{"formula": "rhombohedral Y₂Sc₂HfN₅", "sg": "R-3m, no. 166", "xc": "r²SCAN", "enthalpy of formation [eV/atom]": -2.04}
{"formula": "Zr2Si2TeSe", "sg": "P4mm", "xc": "r²SCAN+rVV10", "enthalpy of formation [eV/atom]": -1.06}
{"formula": "tetragonal Ca₅LaCu₁₆Al₇", "sg": "I4mm, no. 107", "xc": "r²SCAN", "enthalpy of formation [eV/atom]": -0.25}
{"formula": "monoclinic LiSbS₂", "sg": "C2/m, no. 12", "xc": "r²SCAN+D4", "enthalpy of formation [eV/atom]": -0.79}
{"formula": "monoclinic Ni₂Fe₃Te₄", "sg": "C2/m, no. 12", "xc": "r²SCAN", "enthalpy of formation [eV/atom]": -0.08}
{"formula": "orthorhombic Na₂S·5H₂O", "sg": "Cmcm, no. 63", "experimental value": "formation enthalpy -452.7 kcal/mol for Na2S(H2O)5, or -1.091 eV/atom (298 K)", "xc": "r²SCAN+rVV10", "enthalpy of formation [eV/atom]": -1.13}
{"formula": "monoclinic Ni₂Pd₄AgAu₃", "sg": "C2/m, no. 12", "xc": "r²SCAN", "enthalpy of formation [eV/atom]": -0.05}
{"formula": "LaTaO4", "sg": "Cmc21", "xc": "r²SCAN", "enthalpy of formation [eV/atom]": -3.53}